Task: estimate the DFT-PBEsol result for the point defect As(S) (next to 3 Sb and 3 Sn) in a sheet of SnBiSbS₄ (1/16 substitution) (remark: doubtful: the moment doesn't fit the electron count, so bands are partly filled on this k-mesh).
Answer: net spin magnetisation per cell 0.607 μ_B and maximum site-projected spin moment 0.059 μ_B

Task: estimate the DFT-PBEsol result for the point defect Liᵢ⁰ in YLuTa₂O₈ (P2, monoclinic) (24 atoms/cell).
Answer: net spin magnetisation per cell 1 μ_B and maximum site-projected spin moment 0.343 μ_B

Task: estimate the DFT-r2SCAN result for Al substituting for Be in BeCo (Pm-3m) (1 in 16) (remark: doubtful).
Answer: net spin magnetisation per cell 4.886 μ_B

Q: What does DFT-PBEsol give for the point defect Zn(In) (site 2 of 4) in In₄Ga₃AlN₈ (P3m1, trigonal) (1/12 substitution) (remark: doubtful)?
A: The net spin magnetisation per cell is 0.046 μ_B and the maximum site-projected spin moment is 0.007 μ_B.

Q: What does DFT (LDA) give for the point defect In(Mo) (next to 6 Te) in Mo₂STe₃ (P3̄m1, trigonal) (1/12 substitution) (remark: doubtful)?
A: The net spin magnetisation per cell is 0.001 μ_B and the maximum site-projected spin moment is 0.000 μ_B.

Task: estimate the DFT-PBE result for the point defect V(Al)⁰ (site 1 of 3) in GaAl₃O₆ (R3, rhombohedral) (40 atoms/cell).
Answer: net spin magnetisation per cell 2.999 μ_B and maximum site-projected spin moment 0.353 μ_B

Q: What does rev-vdW-DF2 give for the point defect Bi(Mo) in WMoSeTe₃ (P3m1, trigonal) (1/4 substitution) (remark: doubtful: the moment doesn't fit the electron count, so bands are partly filled on this k-mesh)?
A: The net spin magnetisation per cell is 0.793 μ_B and the maximum site-projected spin moment is 0.082 μ_B.

Task: estimate the PBEsol+D3 result for the point defect V(Cs)⁰ (4-fold site) in anti-PbCl2-type Cs₂Se (24 atoms/cell) (remark: doubtful).
Answer: net spin magnetisation per cell 0.494 μ_B and maximum site-projected spin moment 0.153 μ_B

Task: estimate the DFT-HSE06 result for the point defect Br(S) (site 1 of 4) in Hf₃ZrS₈ (C2/m, monoclinic) (Br doping level: 12.5%) (remark: doubtful).
Answer: net spin magnetisation per cell 0.250 μ_B and maximum site-projected spin moment 0.085 μ_B

Task: estimate the DFT-PBE result for the point defect Sn(In) (site 3 of 4) in In₂AlP₂Sb (P3m1, trigonal) (1/12 substitution) (remark: doubtful).
Answer: net spin magnetisation per cell 0.366 μ_B and maximum site-projected spin moment 0.050 μ_B

Task: estimate the DFT (LDA) result for the point defect N(O) (site 3 of 3) in Ruddlesden–Popper Sr₃V₂O₇ (N doping level: 14.3%).
Answer: net spin magnetisation per cell 0.001 μ_B and maximum site-projected spin moment 0.000 μ_B

Task: estimate the DFT-PBE result for Si₈C₇N (P4̄m2, tetragonal) (well-separated dopants) (remark: doubtful).
Answer: net spin magnetisation per cell 0.154 μ_B and maximum site-projected spin moment 0.004 μ_B

Task: estimate the DFT-r2SCAN result for the point defect V(O)⁰ (site 3 of 3) in CrO₃ (Ama2, orthorhombic) (32 atoms/cell).
Answer: net spin magnetisation per cell 2 μ_B and maximum site-projected spin moment 0.673 μ_B

Q: What does DFT-PBEsol give for the point defect V(N)⁰ (site 2 of 2) in β-Ge₃N₄ (P6₃/m, hexagonal) (28 atoms/cell) (remark: doubtful)?
A: The net spin magnetisation per cell is 0.388 μ_B and the maximum site-projected spin moment is 0.065 μ_B.

Task: estimate the DFT (LDA) result for the point defect V(As)⁰ (site 3 of 3) in Al₂PAs (P3m1, trigonal) (48 atoms/cell) (remark: doubtful: the moment doesn't fit the electron count, so bands are partly filled on this k-mesh).
Answer: net spin magnetisation per cell 0.775 μ_B and maximum site-projected spin moment 0.173 μ_B

Task: estimate the PBE+D3(BJ) result for the point defect Fe(Mo) in 2H-MoS₂ (P6₃/mmc, hexagonal) (1/8 substitution) (remark: doubtful).
Answer: net spin magnetisation per cell 2.004 μ_B